First-principles data

trigonal MgCd3S3Se (space group P3m1, no. 156), at 3 GPa; HSE03; calculated minimum direct band gap: 1.912 eV
trigonal In5GaSe3S3 (space group P3m1, no. 156), +2.25% biaxial strain in the (0001) plane, other dimensions held; B1WC; calculated minimum direct band gap: 1.039 eV